Simulation summary

We ran RPBE on Co(0001) single-crystal surface and found that its d-band center ε_d (top-layer Co, vs. E_F) is -1.36 eV.
We ran DFT (PBEsol) on Co-alloyed Cu(100), with a top-layer Co fraction of 0.25 (remark: the added element's arrangement is assumed) and found that its d-band center ε_d (top-layer Co, vs. E_F) is -1.08 eV and its d-band center ε_d (top-layer Cu, vs. E_F) is -2.32 eV.